Simulation summary

| compound | symmetry | method | bulk modulus [GPa] |
|---|---|---|---|
| stannite Cu2ZnGeS4 | I-42m | r²SCAN+rVV10 | 87 |